crystal & space group & system & method & remark & result \\
\hline
splitting of a free SOF2 molecule into neutral SF2 and O fragments & - & - & ωB97M-V//ωB97X-D3(BJ) & not checked against measurements & bond dissociation energy at 0 K 5.49 eV \\
molybdenum disilicide (MoSi2) & I4/mmm & randomly located molybdenum vacancy defects (V_Mo), 5.8 per 100 lattice sites, or 17% of the Mo sites, atoms at rest, averaged over directions & PBEsol + Kubo-Greenwood & not checked against measurements; the cells have too few levels near the Fermi level for a sure extrapolation; the true value may be far higher, owing to localization; it may even be an insulator; the host has few or slow carriers, so it may be off severalfold & residual resistivity 1290 μΩ cm; residual resistivity per defect concentration 220 μΩ cm per % of sites \\
amorphous In-Ga-Zn oxide (In:Ga:Zn = 3:1:2) & - & Zn atom (neighbours O at 1.95, 1.97, 2.06 and 2.10 Å; nearest metal In at 2.94 Å; 4.24 Å from the defect) at interstitial H (charge 0; as H on metal; nearest metals Zn at 1.8 Å, In at 2.3 Å, In at 2.8 Å, Zn at 3.0 Å and Ga at 3.1 Å) & LAK on r2SCAN geometries & a learned potential made the glass; the structure isn't a minimum in HSE06; this form is never the stable one in HSE06 & net s spin on the atom (in its PAW sphere) 0.002 electrons; net p spin on the atom (in its PAW sphere) 0.002 electrons; net d spin on the atom (in its PAW sphere) 0.003 electrons \\
a free-standing (100) film of 9 cation layers cut from anatase (I41/amd) TiO2 & - & bare & r2SCAN+rVV10 & not checked against measurements & mean cation Bader charge in cation layer 1 (counted from the surface, mean of both faces) 2.28 e; mean cation Bader charge in cation layer 2 (counted from the surface, mean of both faces) 2.33 e; mean cation Bader charge in cation layer 3 (counted from the surface, mean of both faces) 2.37 e; mean cation Bader charge in cation layer 4 (counted from the surface, mean of both faces) 2.36 e; mean cation Bader charge in cation layer 5 (counted from the surface, mean of both faces) 2.37 e \\